[PET-OMAD-S (machine-learned potential)] Nb2BP (#194): volume = 14 Å³ per atom
[hybrid DFT (HSE06)] Hf2V3Pt (#166), ε_[0001] = +0.75%, uniaxial: volume = 16 Å³ per atom
[HSEsol] MgCdSn2O6 (#6): volume = 14 Å³ per atom
[r2SCAN+D3(BJ)] Ca3MgO4 (#65): volume = 13 Å³ per atom
[DFT (r2SCAN)] CuAg2C3N3Se2S (#8): volume = 22 Å³ per atom
[SevenNet-0 (machine-learned potential)] YSc2Ga2N5 (#139): volume = 12 Å³ per atom
[SG4] RbYSe2 (#160): volume = 30 Å³ per atom
[DFT-PBEsol] HfThI8 (#119): volume = 37 Å³ per atom